First-principles data

Calculations on a 2-atom Pt cluster on β-Si3N4(10-10) with 4.5 NH2 and 4.5 NH per nm² (lowest form found, unreacted with the surface) with HSE06+D3(BJ)//r2SCAN+rVV10 (remark: the same calculation in r2SCAN+rVV10 missed its lab check; may include a change of the surface itself; a lower flat form between the capping groups may have been missed) yield a binding energy per atom against free atoms (positive if bound) of 2.99 eV.
With rev-vdW-DF2, we obtain for dissociation of adsorbed CH3NH into CH3N* and H* on Al-terminated ZrAl3(110) (D0₂₃ structure) a N-H distance in the transition state (breaking bond) of 1.46 Å, a magnitude of the transition state's imaginary frequency (rigid slab) of 1245 cm-1, a net Bader charge on the adsorbate in the transition state of -1.45 e and a zero-point correction to the forward barrier of -0.20 eV.
Calculations on the prereaction complex for gas-phase formation of Nb(OOH)I4 and HI from NbI5 and H2O2 by protonolysis (singlet) with ωB97X-D3(BJ) yield a H-I distance (bond that the reaction forms) of 2.55 Å and a H-I Mayer bond order (bond that the reaction forms) of 0.09.
Calculations on Rh_i in monoclinic hafnium oxide (in its lowest form at each charge) with HSE06 (remark: not checked against measurements) yield a lowest principal value of the elastic dipole (positive if it expands the crystal) (charge -1, Fermi level at the valence band top) of 5.4 eV, a middle principal value of the elastic dipole (positive if it expands the crystal) (charge -1, Fermi level at the valence band top) of 13.8 eV and a highest principal value of the elastic dipole (positive if it expands the crystal) (charge -1, Fermi level at the valence band top) of 19.1 eV.
With PBEsol ΔSCF on r2SCAN geometries, we obtain for F on N's site next to Mg on Ga's site in wurtzite GaN (P63mc) (charge -1, atom: N with 3 Ga at 1.88 to 1.92 Å and 1 Mg at 2.02 Å, 2.0 Å from the defect) (remark: such values missed their lab check) a core-level N 1s binding-energy shift (relative to the perfect crystal) of -1.12 eV.
With LAK on r2SCAN geometries, we obtain for an In atom (bonded to 5 O; 2.29 Å from the defect) at an O vacancy (charge +2; the missing O was bonded to 3 In and 1 Zn; nearest metals In at 2.3 Å, In at 2.3 Å, In at 2.4 Å, Zn at 2.8 Å and Zn at 3.3 Å) in amorphous In-Ga-Zn oxide (In:Ga:Zn = 2:1:3) (remark: such values missed their lab check, which had only other elements; a learned potential made the glass) a quadrupole coupling C_Q of ¹¹⁵In of 274 MHz.
Calculations on a C atom (bonded to 2 O and C, and to C of the surface) of intact adsorbed acetic acid on clean, symmetrically dimerized (2×1) diamond(100) surface (coverage 0.99 per nm²) with HSE06 ΔSCF on r2SCAN+rVV10 geometries (remark: a lower magnetic state wasn't used; at best metastable, as a reacted form is lower) yield a core-level C 1s binding energy (from the vacuum level of the adsorbate-free surface, calibrated to one measured line) of 293.13 eV and a core-level C 1s binding-energy shift (relative to the substrate's own line) of 2.13 eV.
Calculations on a bilayer of GaSe-type GaInS2 (S-Ga-In-S from the bottom) on GaSe-type GaInS2 (S-In-Ga-S from the bottom) sliding from AbbA BaaB to AbbA CbbC stacking (sites lettered from the bottom, anions in capitals) with r2SCAN+rVV10 (remark: not checked against measurements; the shear stress is rough) yield a peak interlayer shear stress (out of AbbA BaaB stacking) of 330 MPa.
With optB86b-vdW, we obtain for a WSSe/WSSe bilayer whose lower layer has its Se side up and upper layer its Se side down (S-W-Se then Se-W-S from the bottom), sliding from AbA BcB to AbA CaC (under a vertical pressure of 1 GPa, sites lettered from the bottom, anions in capitals) (remark: not checked against measurements; sensitive to the choice of valence shells) a sliding barrier of 19.87 meV per unit cell, a sliding barrier per area of 2.197 meV/Å² and a peak interlayer shear stress of 594 MPa.
Calculations on the gas-phase protolysis Mo((CH3)3CN)2Cl2 + HI → Mo((CH3)3CN)2ClI + HCl with ωB97M-V//ωB97X-D3(BJ) (remark: this method missed its lab check on activation energies) yield an activation enthalpy at 298 K (from separated reactants, singlet path) of 34.4 kJ/mol.
With r2SCAN on HSE06 geometries, we obtain for the Te_Si-Au_Si complex in diamond cubic silicon (charge 0, spin 1/2, about Cs symmetry, nucleus: Au with 3 Si at 2.35 to 2.38 Å and 1 Te at 2.75 Å, part of the defect and with the most spin) (remark: transition-metal guests' couplings missed their lab check; the orbital term is left out, and may be large) an isotropic ¹⁹⁷Au hyperfine coupling a of -45.4 MHz and an axial ¹⁹⁷Au hyperfine coupling b (A∥ = a + 2b) of 19.6 MHz.
Calculations on an O atom (bonded to 4 Zn; 3.84 Å from the defect) at an O vacancy (charge +2; the missing O was bonded to 1 In and 3 Zn; nearest metals Zn at 2.2 Å, Zn at 2.2 Å, In at 2.6 Å, Zn at 2.6 Å and Zn at 3.5 Å) in non-crystalline In-Zn oxide of metal composition In:Zn = 1:3 with r²SCAN (remark: such values missed their lab check; a learned potential made the glass) yield a quadrupole coupling C_Q of ¹⁷O of -1.34 MHz and a field-gradient asymmetry η of 0.88.
Calculations on gaseous TiCl3(dmae) (name: trichloro(2-dimethylaminoethoxo)titanium) with ωB97M-V//ωB97X-D3(BJ) yield a Ti 3d share of the extra electron's orbital in the relaxed anion of 78 %, a Cl 3p share of the extra electron's orbital in the relaxed anion of 14 %, a share of the extra electron's orbital in the relaxed anion that lies outside the free atoms' occupied shells of 7 % and a root-mean-square radius of the extra electron's orbital in the relaxed anion of 1.3 Å.
With r²SCAN, we obtain for Al on Hf's site near the interface of amorphous HfO2 on amorphous InGaZn4O7 (1.0 Å into the amorphous HfO2 from interface 1, at a site bonded to 5 O) (remark: one site in one model; shallow levels aren't counted) a stable charge with the Fermi level at the VBM of amorphous InGaZn4O7 of 1 e and a stable charge with the Fermi level at the CBM of amorphous InGaZn4O7 of -1 e.
With r²SCAN, we obtain for an In atom (neighbours O at 1.99, 2.09, 2.12 and 2.49 Å; H at 1.77 Å; nearest metal Zn at 2.94 Å; 1.77 Å from the defect) at an O vacancy holding one H (charge +1; as H on metal; the missing O was bonded to 2 In and 2 Zn; nearest metals In at 1.8 Å, In at 2.1 Å, Zn at 2.4 Å, Zn at 2.7 Å and Zn at 2.9 Å) in amorphous In-Ga-Zn oxide (In:Ga:Zn = 5:1:6) (remark: such values missed their lab check, which had only other elements; a learned potential made the glass; includes a lasting rearrangement of the glass; the sign means little, as η is near 1) a quadrupole coupling C_Q of ¹¹⁵In of -332 MHz and a field-gradient asymmetry η of 0.88.
Calculations on Re on B's site in Al7BN8 (Cm) (an ordered alloy) with r2SCAN with HSE06 band edges (remark: a charge may not be stable) yield a highest stable charge of 4 e.